Crystal	Symmetry	System	Functional	Remark	Substitution energy [eV]
tetragonal Si2Y	-	Al on the Si site, 1 out of 20	MACE-MPA-0 (machine-learned potential)	-	-0.23
BiPd6Zr	#123	Pb on the Bi site, 1 out of 4	DFT (PBEsol)	-	-0.37
Cd6STe5	#156	Al on the Cd site (site 4 of 6), 1 out of 18	HSE06 hybrid DFT	doubtful: it includes the strain energy of another functional's geometry	1.14
AlTaW6	#123	Zn on the Al site, 1 out of 4	r2SCAN meta-GGA	-	1.06